r²SCAN gives Zn2CdTe3 (#36) a formation energy of -0.56 eV/atom.
r²SCAN gives MoCo5 (Cmmm) (+3% biaxial strain in the (100) plane) a net magnetic moment of 1.18 μB/atom.
EAM (force field) predicts that Ag2Cu4Pt (#44) has a bulk modulus of 114 GPa.
r²SCAN predicts that Ta3Mn8Cd (#156) (remark: doubtful) has a net magnetic moment of 0.64 μB/atom.
MS0 gives GaAuTe2 (R-3m) (on the lattice of ScAuTe2) a density of states within about 0.2 eV of the Fermi level of 0.551 states/eV per atom and a mean Fermi velocity of 8.248 10⁵ m/s.
r²SCAN predicts that Sc5Co4Pb (#123) (remark: doubtful) has a bulk modulus of 82 GPa.
LDA predicts that BaRuGa6 (#123) (remark: doubtful: it includes the strain energy of another functional's geometry) has a formation energy of -0.34 eV/atom.
r2SCAN+D3(BJ) gives Y5TiZn6 (#71) (remark: doubtful: it includes the strain energy of another functional's geometry) a formation energy of -0.32 eV/atom.
rVV10 predicts that CTe2 (Cmce) (at 1.5 GPa) has a lowest optical phonon at the zone centre (negative if imaginary) of 39.74 cm⁻¹.
r2SCAN+D3(BJ) predicts that Ga3Se2S (P3m1) (+1.5% biaxial strain in the (0001) plane) has a mean electron effective mass of 0.19 m_e.
mTASK predicts that PbCd2STe2 (#44) (+0.5% (001) biaxial strain) has a calculated band gap of 2.34 eV.
PBEsol+DMFT predicts that Sc2MnRuCo4C2 (#139) has a largest lasting moment of a d shell in the paramagnet of 1.770 μB and a largest instantaneous moment of a d shell of 2.449 μB.
SCAN0 gives BaSr2MgSb2O (I4mm) a calculated band gap of 2.24 eV.
PBEsol predicts that InSnBi (#215) (remark: doubtful) has a density of states within about 0.4 eV of the Fermi level of 0.557 states/eV per atom.
AM05 predicts that Hf6Ga2C (#123) (in the Ti6Ga2C lattice) has a density of states within about 0.2 eV of the Fermi level of 0.603 states/eV per atom.
GAM predicts that In3Al4AsBi6 (#160) (in the In3Al4AsSb6 lattice) has a calculated band gap of 0.00 eV.